Calculated properties

formula & case & functional & remark & result \\
\hline
(101)-oriented α-cristobalite SiO2 with single ≡Si–OH groups at a surface concentration of 4.9 nm⁻² & Mo(CO)6 adsorbed, in-plane cell area 1.63 nm² & optB88-vdW//r2SCAN+rVV10 & not checked against measurements & E_ads of the molecule (negative = bound) -0.67 eV \\
Si(100)-(2×1), with one H on each dimer atom, carrying the product of Si-H* + Ru(C6H6)(chd) → Si-Ru(C6H6)(chd·H)* & H2 adsorbed, 1.18 nm² supercell, gas pressure 10 Pa & transition-state theory on HSE06-D3(BJ)//r2SCAN+rVV10 & not checked against measurements & log10(θ) at adsorption-desorption equilibrium for the intact molecule, 250 °C, reactions ignored -7.0 \\
bare tetragonal W2N(001), β-Mo2N-type & reaction Ru(EtCp)2 → C14H17Ru* + H* (by C-H scission, on the surface's metal atoms; Ru(EtCp)2 = bis(ethylcyclopentadienyl)ruthenium) at a full inhibitor layer of (dimethylamino)trimethylsilane (bound by SiMe3(NMe2) → SiC5H14N* + ½ H2; 2.0 per nm²), in-plane cell area 1.46 nm² & r2SCAN+rVV10 & its electronic state is in doubt; the slab has a lower form & transition-state Bader charge of the reacting W atom 0.84 e; transition-state Bader charge of the reacting C atom -0.38 e; transition-state Bader charge of the reacting H atom -0.16 e \\
AlN(0001), with NH2 on three in four of the top Al atoms and NH3 on the rest, carrying the product of Mo(MeCp)(CO)2(NO) → Mo(MeCp)(CO)(NO)* + CO & reaction Mo(MeCp)(CO)(NO)* + H2 → MoH(CO)(NO)* + MeCpH, 1.00 nm² supercell, gas pressure 10 Pa & transition-state theory on r2SCAN+rVV10 & not checked against measurements; other bonds change too; the adsorbed and transition states count from slightly different forms of the surface; the polar slab has an unscreened field; the reference surface relaxed to a lower form & log10 of net reaction events per site per second at 150 °C, disregarding competing reactions -13.3; log10 of net reaction events per site per second at 250 °C, disregarding competing reactions -9.9; log10 of net reaction events per site per second at 350 °C, disregarding competing reactions -7.7; log10 of net reaction events per site per second at 450 °C, disregarding competing reactions -6.2 \\
bare copper(111) & HfCl4 adsorbed on a full inhibitor layer of CF3C2H4SH (bound by CF3C2H4SH → C3H4SF3* + ½ H2; 6.1 per nm²), less one molecule per cell,, 1.48 nm² supercell, gas pressure 10 Pa & transition-state theory on r2SCAN+rVV10 & not checked against measurements; the reference layer relaxed to a lower form; with estimated vibrations & log10(θ) at adsorption-desorption equilibrium for the intact molecule, 250 °C, reactions ignored -9.2 \\
amorphous HfO2 with 6.7 OH per nm² & reaction OH* + BuSH → SBu* + H2O (BuSH = butanethiol), 1.19 nm² cell, gas at 10 Pa & transition-state theory on r2SCAN+rVV10 & not checked against measurements; one patch of a glass that a learned potential made & Arrhenius activation energy of the gaseous product's desorption step, 250 °C 0.89 eV; log₁₀ of the Arrhenius prefactor for desorption of the gaseous reaction product, in s⁻¹, at 250 °C 16.5; log10 of the rate coefficient for desorption of the gaseous product in s⁻¹ at 250 °C 7.9 \\
wurtzite CoO(0001) with 5.7 bridging OH per nm² (a model of cobalt's native oxide), carrying the product of MoOF4 → MoOF3* + F* & reaction MoOF3* + H2 → MoHOF2* + HF, 1.40 nm² supercell, gas pressure 10 Pa & transition-state theory on rev-vdW-DF2//r2SCAN+rVV10 & not checked against measurements; a lower path may exist; a spin crossing wasn't calculated; its electronic state is in doubt; the precursor's own reaction is doubtful; the products lie above the transition state; the saddle covers only part of the step; this method nearly closes the oxide's gap & log10 of net reaction events per site per second at 150 °C, disregarding competing reactions -12.9; log10 of net reaction events per site per second at 250 °C, disregarding competing reactions -9.4; log10 of net reaction events per site per second at 350 °C, disregarding competing reactions -7.2; log10 of net reaction events per site per second at 450 °C, disregarding competing reactions -5.7 \\
bare ruthenium(0001) & bis(ethylcyclopentadienyl)ruthenium adsorbed on a full inhibitor layer of chlorotrimethylsilane (bound by SiMe3Cl → SiC3H8Cl* + ½ H2; 2.5 per nm²), less one molecule per cell,, in-plane cell area 1.57 nm² & transition-state theory on rev-vdW-DF2//r2SCAN+rVV10 & not checked against measurements; a better pose may have been missed; the inhibitors move aside, over an unknown barrier; with estimated vibrations & lg(k_des/s⁻¹), molecular desorption, T = 150 °C 11.9 \\
clean TiN(100) & W(CO)6 adsorbed on a full inhibitor layer of aniline (bound by aniline → C6H6N* + ½ H2; 4.5 per nm²), less one molecule per cell,, in-plane cell area 1.78 nm² & rev-vdW-DF2//r2SCAN+rVV10 & not checked against measurements & E_ads of the molecule (negative = bound) -0.49 eV \\
a-Si2N2O (NH2: 1.7 nm⁻², OH: 3.4 nm⁻², NH: 3.4 nm⁻²) & reaction O-H* + Ru(PhEt)(Et-chd) → O-Ru(Et-chd)(PhEt·H)* (Ru(PhEt)(Et-chd) = (1-ethyl-1,4-cyclohexadiene)(ethylbenzene)ruthenium), in-plane cell area 1.18 nm² & ωB97M-V//r2SCAN+rVV10 & r2SCAN+rVV10 missed its lab check on barriers; a higher saddle may lie on the way; a lower path may exist; an unconfirmed saddle; crowded by its periodic images; its edge-sharing tetrahedra may be unusually reactive; one patch of a glass that a learned potential made; the slab has a lower form & activation energy E_a referenced to the adsorbed state 1.97 eV; E_TS relative to the separated reactants 0.84 eV \\
Mo(110), with half a layer of O in threefold hollows (2×1) & tricarbonyl(trimethylenemethane)ruthenium adsorbed on a full inhibitor layer of (dimethylamino)trimethylsilane (bound by SiMe3(NMe2) → SiC3H9* + C2H6N*; 1.1 per nm²), less one molecule per cell,, 1.82 nm² cell, gas at 10 Pa & transition-state theory on r2SCAN+rVV10 & not checked against measurements; with estimated vibrations & log10(θ) at adsorption-desorption equilibrium for the intact molecule, 250 °C, reactions ignored -6.8 \\
clean NiAl(110) & reaction Ru(tmm)(CO)3 → C7H5O3Ru* + H* (by C-H scission; Ru(tmm)(CO)3 = tricarbonyl(trimethylenemethane)ruthenium), 0.92 nm² supercell, gas pressure 10 Pa & transition-state theory on optB88-vdW//r2SCAN+rVV10 & r2SCAN+rVV10 missed its lab check on sticking probabilities; a higher saddle may lie on the way; the adsorbed molecule has a nearly broken bond; with estimated vibrations & Arrhenius parameter E_a for the rate constant from the adsorbed state at 250 °C 0.74 eV; log10 of the forward rate constant from the adsorbed state (s⁻¹) at 250 °C 6.2 \\
pristine C54-TiSi2(001) & H2 adsorbed on a full inhibitor layer of acetylacetone (enol) (bound by Hacac → C5H7O2* + H*; 2.6 per nm²), in-plane cell area 1.57 nm² & transition-state theory on optB88-vdW//r2SCAN+rVV10 & r2SCAN+rVV10 missed its lab check on layers' densities and losses; the slab has a lower form & Arrhenius E_des for intact molecular desorption at 250 °C 0.00 eV; lg(k_des/s⁻¹), molecular desorption, T = 150 °C 11.8; lg(k_des/s⁻¹), molecular desorption, T = 250 °C 11.9; lg(k_des/s⁻¹), molecular desorption, T = 350 °C 11.9; lg(k_des/s⁻¹), molecular desorption, T = 450 °C 11.8 \\
bare tungsten(110) & reaction MoO2Cl2 → MoOCl2* + O* at a full inhibitor layer of ethanol (bound by EtOH → C2H5O* + ½ H2; 6.7 per nm²), less one molecule per cell,, 1.48 nm² supercell, gas pressure 10 Pa & transition-state theory on optB88-vdW//r2SCAN+rVV10 & not checked against measurements; from a constrained structure, not a true saddle; the adsorbed precursor is ionized, so this holds only at about one per cell; the reference layer relaxed to a lower form; the top may be a constrained point on the way into the layer; the top of the way in, as none of the reaction's own was located; with estimated vibrations & log10 of the forward rate constant from the adsorbed state (s⁻¹) at 400 °C 12.2 \\
a-Al2O3 with a surface OH coverage of 7.2 per nm² & reaction O-[C3H9Si]* + MoO2(acac)2 → O-MoO(acac)2(O[C3H9Si])* (MoO2(acac)2 = bis(acetylacetonato)dioxomolybdenum) at a full inhibitor layer of (dimethylamino)trimethylsilane (bound by SiMe3(NMe2) + H* → SiC3H9* + C2H7N; 2.7 per nm²), less one molecule per cell,, in-plane cell area 1.11 nm² & optB88-vdW//r2SCAN+rVV10 & not checked against measurements; one patch of a glass that a learned potential made; the slab has a lower form & adsorbed-product state energy with respect to the isolated reactants -1.40 eV \\
hydroxyl-covered wurtzite ZnO(0001) (bridging OH coverage 5.6 nm⁻²) & reaction O-H* + HfCp(NMe2)3 → O-Hf(C5H5)(NMe2)2* + HNMe2 (HfCp(NMe2)3 = (cyclopentadienyl)tris(dimethylamido)hafnium), in-plane cell area 1.08 nm² & rev-vdW-DF2//r2SCAN+rVV10 & not checked against measurements; other bonds change too; the polar slab has an unscreened field & adsorbed-product state energy with respect to the isolated reactants -2.26 eV; overall energy change of reaction from isolated reactants to isolated products -1.99 eV; byproduct desorption energy, E_des 0.27 eV \\